DFT results

With r2SCAN meta-GGA, we obtain for (11-22) twin-boundary diffusion of the Ta vacancy in WC-type TaN (remark: not checked against measurements; the defect probably lies lower away from the boundary) a segregation energy referenced to the identical defect in bulk TaN (negative values favor segregation) of -1.37 eV.